formula  symmetry  case  theory  result
NbWCo6  P-6m2  neutral Co vacancy (site 2 of 2), 24-atom cell, from the pure elements  SevenNet-l3i5 (machine-learned potential)  ΔEf 1.54 eV
BeCdSe₂  Pmn2₁, #31  -  DFT-PBEsol  calculated bandgap 1.39 eV
rock-salt BaO  Fm3̄m, #225  H incorporated on the O sublattice, sublattice concentration 1/16  r2SCAN+D3(BJ)  substitution energy E_sub 4.87 eV
Ti2FeIr2CuAl2  P-4m2  neutral Ti vacancy, 32-atom cell  DFT (LDA)  D(E) averaged from about 0.4 eV below to about 0.4 eV above EF 0.477 states/eV per atom